Al GB diffusion in fcc Cu (along the Σ7 (321)[-111] symmetric tilt GB)
functional: DFT (r2SCAN)
remark: this method missed its lab check
Al–V pair migration energy along [-111] (Cu sites): 0.80 eV
Al–V pair migration energy along [1-45] (Cu sites): 0.80 eV
Al interstitial(cy) migration barrier along [-111]: 0.96 eV
Al interstitial(cy) migration barrier along [1-45]: 0.96 eV